Calculated properties

crystal; symmetry; case; functional; remark; isotropic component of the sulfur-33 hyperfine interaction [MHz]; anisotropic ³³S hyperfine parameter b (A∥ = a + 2b) [MHz]
4H-silicon carbide; -; defect pair of silicon-site vanadium and carbon-site sulfur, 4H polytype, charge 0, spin 3/2, on the quasi-cubic site of C and the quasi-cubic site of Si, about Cs symmetry, nucleus: S with 3 Si at 2.17 Å and 1 V at 2.30 Å, part of the defect, 2.3 Å from the atom with the most spin; HSE06; the isotropic part lacks core polarization; -9.23; -0.17
B4 zinc(II) oxide; -; S_{O}–Ag_{Zn} complex, charge 0, spin 1/2, about C3v symmetry, nucleus: S with 3 Zn at 2.27 Å and 1 Ag at 2.32 Å, part of the defect, 2.32 Å from the atom with the most spin; r²SCAN on HSE06 geometries; the isotropic part lacks core polarization; 55.7; 29.8
cubic boron nitride; -; S_{N}–C_{B} complex, charge +1, spin 1/2, about C3v symmetry, nucleus: S with 3 B at 1.77 Å and 1 C at 1.99 Å, part of the defect, 1.99 Å from the atom with the most spin; r²SCAN on HSE06 geometries; the isotropic part lacks core polarization; 154; 15.3
m-hafnium dioxide; -; S_{O}–S_{O} complex, charge +1, spin 1/2, on the O site with 3 Hf at a mean 2.08 Å and the O site with 3 Hf at a mean 2.08 Å, about C1 symmetry, nucleus: S with 4 Hf at 2.40 to 3.08 Å and 1 S at 2.54 Å, part of the defect, 2.54 Å from the atom with the most spin; DD-PBE0 on HSE06 geometries; "this charge is never the stable one; the isotropic part lacks core polarization"; 86.4; 27.9
α-germanium; -; S_{Ge}–B_{Ge} complex, at the measured lattice, charge 0, spin 1/2, about Cs symmetry, nucleus: S with 1 B at 2.01 Å and 2 Ge at 2.46 Å, part of the defect, 2.96 Å from the atom with the most spin; r²SCAN on HSE06 geometries; the isotropic part lacks core polarization; 114; 9.67
alpha-quartz SiO2; P3221; S on O's site next to a vacancy of O, charge -1, spin 1/2, about C1 symmetry, nucleus: S with 2 Si at 2.07 to 2.15 Å, part of the defect, 2.15 Å from the atom with the most spin; PBEsol on HSE06 geometries; "a lower, rearranged state exists; the isotropic part lacks core polarization"; -3.00; 1.10